{"formula": "AlP (F-43m) with S on 1.56% of the P sites (3.8×10²⁰ cm⁻³)", "case": "periodic array of neutral dopants, at the undoped r2SCAN lattice, no spin-orbit coupling", "xc": "LAK on r2SCAN geometries", "remark": "not checked against measurements", "relative band velocity at E_F (doped/undoped, with the dopant-array band-folding correction)": 1, "retained spectral weight (unfolded band, Fermi surface) [%]": 95, "proportion of the band's wavefunction weight on S sites at E = E_F [%]": 2.0, "site-projected band weight at the Fermi surface (replaced atom, before doping) [%]": 0.7}
{"formula": "R3m InGaZnO4 with Sn substituted for 4% of the Zn atoms (4.9×10²⁰ cm⁻³)", "case": "crystal with Ga and Zn in separate layers, periodic array of neutral dopants, at the undoped r2SCAN lattice, no spin-orbit coupling", "xc": "r2SCAN meta-GGA", "remark": "not checked against measurements; the mass is rough, as the band is strongly mixed", "relative band velocity at E_F (doped/undoped, with the dopant-array band-folding correction)": 1.14}
{"formula": "GaP (F-43m) with Zn on 6.25% of the Ga sites (1.5×10²¹ cm⁻³)", "case": "periodic array of neutral dopants, at the undoped r2SCAN lattice, no spin-orbit coupling", "xc": "r2SCAN meta-GGA", "remark": "not checked against measurements", "relative band velocity at E_F (doped/undoped, with the dopant-array band-folding correction)": 0.99, "retained spectral weight (unfolded band, Fermi surface) [%]": 86, "proportion of the band's wavefunction weight on Zn sites at E = E_F [%]": 4.8, "site-projected band weight at the Fermi surface (replaced atom, before doping) [%]": 1.8}
{"formula": "Ge (Fd-3m) with V on 1.56% of the Ge sites (6.8×10²⁰ cm⁻³)", "case": "periodic array of neutral dopants, at the undoped r2SCAN lattice, no spin-orbit coupling, conduction band edge taken at L", "xc": "HSE06 on r2SCAN geometries", "remark": "not checked against measurements", "relative band velocity at E_F (doped/undoped, with the dopant-array band-folding correction)": 0.85, "retained spectral weight (unfolded band, Fermi surface) [%]": 86, "proportion of the band's wavefunction weight on V sites at E = E_F [%]": 7.3, "site-projected band weight at the Fermi surface (replaced atom, before doping) [%]": 1.6}
{"formula": "R3m InGaZnO4 with S substituted for 1.56% of the O atoms (7.7×10²⁰ cm⁻³)", "case": "crystal with Ga and Zn in separate layers, periodic array of neutral dopants, site beside 1 Ga and 3 Zn, at the undoped r2SCAN lattice, site symmetry 3m, no spin-orbit coupling", "xc": "TASK on r2SCAN geometries", "remark": "not checked against measurements; another form is close in energy, and other methods may prefer it", "ratio of doped to pristine conduction band velocity where E_F would lie with one electron per dopant, corrected for the array's zone folding": 1.01, "spectral weight of the unfolded conduction band at the level corresponding to one electron per dopant [%]": 98, "S-derived fraction of the conduction band (CB) at the nominal Fermi level for one electron per impurity [%]": 0.9, "projected weight of the undoped conduction band on the atom to be replaced, at the level one electron per dopant would reach [%]": 0.7}
{"formula": "heavily phosphorus-doped GaN (P63mc, 2.78% of the nitrogen replaced, 1.2×10²¹ dopant atoms/cm³)", "case": "periodic array of neutral dopants, at the undoped r2SCAN lattice, no spin-orbit coupling", "xc": "HSE06 on r2SCAN geometries", "remark": "not checked against measurements", "ratio of doped to pristine conduction band velocity where E_F would lie with one electron per dopant, corrected for the array's zone folding": 0.99, "spectral weight of the unfolded conduction band at the level corresponding to one electron per dopant [%]": 95, "P-derived fraction of the conduction band (CB) at the nominal Fermi level for one electron per impurity [%]": 0.8, "projected weight of the undoped conduction band on the atom to be replaced, at the level one electron per dopant would reach [%]": 1.8}
{"formula": "InP:B (F-43m, [B] = 1.2×10²¹ cm⁻³, 6.25% of the In sublattice)", "case": "periodic array of neutral dopants, at the undoped r2SCAN+rVV10 lattice, no spin-orbit coupling", "xc": "LAK on r2SCAN geometries", "remark": "not checked against measurements", "ratio of doped to pristine conduction band velocity where E_F would lie with one electron per dopant, corrected for the array's zone folding": 0.92, "spectral weight of the unfolded conduction band at the level corresponding to one electron per dopant [%]": 63, "B-derived fraction of the conduction band (CB) at the nominal Fermi level for one electron per impurity [%]": 6.4, "projected weight of the undoped conduction band on the atom to be replaced, at the level one electron per dopant would reach [%]": 3.6}
{"formula": "Si3Ge (P-4m2) with O on 6.25% of the Ge sites (7.5×10²⁰ cm⁻³)", "case": "ordered alloy, periodic array of neutral dopants, at the undoped r2SCAN lattice, site symmetry mm2, no spin-orbit coupling", "xc": "TASK on r2SCAN geometries", "remark": "not checked against measurements", "ratio of doped to pristine conduction band velocity where E_F would lie with one electron per dopant, corrected for the array's zone folding": 0.91, "spectral weight of the unfolded conduction band at the level corresponding to one electron per dopant [%]": 82, "O-derived fraction of the conduction band (CB) at the nominal Fermi level for one electron per impurity [%]": 1.5, "projected weight of the undoped conduction band on the atom to be replaced, at the level one electron per dopant would reach [%]": 1.6}
{"formula": "As-substituted ZnO (P63mc, Zn-site dopant fraction 1.39%, dopant density 5.9×10²⁰ cm⁻³)", "case": "periodic array of neutral dopants, at the undoped r2SCAN lattice, site symmetry m, no spin-orbit coupling", "xc": "r2SCAN meta-GGA", "remark": "not checked against measurements; another form is close in energy, and other methods may prefer it", "relative band velocity at E_F (doped/undoped, with the dopant-array band-folding correction)": 0.94, "retained spectral weight (unfolded band, Fermi surface) [%]": 93, "proportion of the band's wavefunction weight on As sites at E = E_F [%]": 1.4, "site-projected band weight at the Fermi surface (replaced atom, before doping) [%]": 0.6}
{"formula": "MgZnO2 (Pmc21) with Ce replacing 6.25% of the Mg atoms, i.e. 1.3×10²¹ Ce atoms per cm³", "case": "ordered alloy, periodic array of neutral dopants, at the undoped r2SCAN lattice, no spin-orbit coupling", "xc": "TASK on r2SCAN geometries", "remark": "not checked against measurements; the mass is rough, as the band is strongly mixed", "relative band velocity at E_F (doped/undoped, with the dopant-array band-folding correction)": 0.87}
{"formula": "cubic SrTiO3 (Pm-3m) with H on 2.08% of the O sites (1.0×10²¹ cm⁻³)", "case": "periodic array of neutral dopants, at the undoped r2SCAN lattice, no spin-orbit coupling", "xc": "HSE06 on r2SCAN geometries", "remark": "not checked against measurements", "relative band velocity at E_F (doped/undoped, with the dopant-array band-folding correction)": 0.97, "retained spectral weight (unfolded band, Fermi surface) [%]": 98, "proportion of the band's wavefunction weight on H sites at E = E_F [%]": 0.0, "site-projected band weight at the Fermi surface (replaced atom, before doping) [%]": 0.0}
{"formula": "silicon-doped GaAlAs2 (P-4m2) containing 6.8×10²⁰ cm⁻³ of substitutional Si_As (3.12% of that sublattice)", "case": "ordered alloy, periodic array of neutral dopants, at the undoped r2SCAN lattice, no spin-orbit coupling", "xc": "HSE06 on r2SCAN geometries", "remark": "not checked against measurements", "relative band velocity at E_F (doped/undoped, with the dopant-array band-folding correction)": 0.97, "retained spectral weight (unfolded band, Fermi surface) [%]": 88, "proportion of the band's wavefunction weight on Si sites at E = E_F [%]": 6.4, "site-projected band weight at the Fermi surface (replaced atom, before doping) [%]": 2.4}
{"formula": "InAlP2:O (space group P-4m2) with O substituting 6.25% of P, [O_P] = 1.4×10²¹ cm⁻³", "case": "ordered alloy, periodic array of neutral dopants, at the undoped r2SCAN lattice, no spin-orbit coupling", "xc": "HSE06 on r2SCAN geometries", "remark": "not checked against measurements", "ratio of doped to pristine conduction band velocity where E_F would lie with one electron per dopant, corrected for the array's zone folding": 0.78, "spectral weight of the unfolded conduction band at the level corresponding to one electron per dopant [%]": 64, "O-derived fraction of the conduction band (CB) at the nominal Fermi level for one electron per impurity [%]": 2.1, "projected weight of the undoped conduction band on the atom to be replaced, at the level one electron per dopant would reach [%]": 2.2}
{"formula": "wurtzite CdSe (P63mc) with Cl on 6.25% of the Se sites (1.1×10²¹ cm⁻³)", "case": "periodic array of neutral dopants, at the undoped r2SCAN+rVV10 lattice, no spin-orbit coupling", "xc": "r2SCAN meta-GGA", "remark": "not checked against measurements", "relative band velocity at E_F (doped/undoped, with the dopant-array band-folding correction)": 0.98, "retained spectral weight (unfolded band, Fermi surface) [%]": 89, "proportion of the band's wavefunction weight on Cl sites at E = E_F [%]": 5.0, "site-projected band weight at the Fermi surface (replaced atom, before doping) [%]": 3.4}
{"formula": "anatase TiO2 (I41/amd) with Ta on 6.25% of the Ti sites (1.8×10²¹ cm⁻³)", "case": "periodic array of neutral dopants, at the undoped r2SCAN lattice, no spin-orbit coupling", "xc": "TASK on r2SCAN geometries", "remark": "not checked against measurements", "relative band velocity at E_F (doped/undoped, with the dopant-array band-folding correction)": 1.01, "retained spectral weight (unfolded band, Fermi surface) [%]": 99, "proportion of the band's wavefunction weight on Ta sites at E = E_F [%]": 2.3, "site-projected band weight at the Fermi surface (replaced atom, before doping) [%]": 6.0}
{"formula": "InAs (F-43m) with P on 1.56% of the As sites (2.8×10²⁰ cm⁻³)", "case": "periodic array of neutral dopants, at the undoped r2SCAN+rVV10 lattice, no spin-orbit coupling", "xc": "TASK on r2SCAN geometries", "remark": "not checked against measurements", "ratio of doped to pristine conduction band velocity where E_F would lie with one electron per dopant, corrected for the array's zone folding": 1, "spectral weight of the unfolded conduction band at the level corresponding to one electron per dopant [%]": 100, "P-derived fraction of the conduction band (CB) at the nominal Fermi level for one electron per impurity [%]": 0.9, "projected weight of the undoped conduction band on the atom to be replaced, at the level one electron per dopant would reach [%]": 0.7}